First-principles data

## lead scandium antimonate (No. 146)
DFT-r2SCAN results
magnetic moment per atom: 0.0 μB per atom

## sodium nickel phosphate (No. 43)
DFT-HSE06 results
magnetic moment per atom: 0.0 μB per atom

## W3Ni3BP2 (P-62m)
DFT-r2SCAN results
magnetic moment per atom: 0.0 μB per atom

## ZrSn2Se6 (No. 15)
r2SCAN+rVV10 results
magnetic moment per atom: 0.0 μB per atom